Calculated properties

RPBE//r²SCAN+rVV10 run on hydroxylated α-cristobalite SiO2(101) (4.9 OH/nm², single silanols), etch step (*O)3SiH + HF(g) → (*O)3SiF + H2(g) (HF replacing H), 1.63 nm² supercell (remark: r2SCAN+rVV10 missed its lab check on barriers) finished: E(TS) − E(adsorbed reactants) = 1.84 eV, transition state energy ETS referenced to the free reactants = 1.45 eV, backward barrier from the surface-bound products = 2.66 eV
PBE0-D3(BJ)/SMD//B3LYP-D4 with no outer waters run on aqueous conversion of [Sn(SO4)(OH)2(H2O)3] (octahedral, singlet, ligand bound by 1 sulfuryl O) to [Sn(SO4)(OH)2(H2O)2] (octahedral, singlet, ligand bound by 2 sulfuryl O), balanced by liquid water; ligand, in any protonation state: sulfate (remark: not checked against measurements) finished: standard free energy change ΔG° at 25 °C = 15.9 kJ mol⁻¹